First-principles data

compound, symmetry, case, method, result
Zn3Ti, "Pm-3m, #221", in the unit cell of VZn3, WC, bulk modulus B 165 GPa
GeSi3C4, "P3m1, #156", [0001] axis strained uniaxially by +0.75%, HSE06@PBE, theoretical bandgap energy 2.87 eV
AgCuCl2, "P-4m2, #115", -, SevenNet-0+D3(BJ) (machine-learned potential), c11 50.67 GPa; c12 33.08 GPa; c13 48.53 GPa; c33 66.23 GPa; c44 -2.09 GPa
GeC2O6, "C222, #21", -, DFT (r2SCAN), atomic volume 10.5 Å^3/atom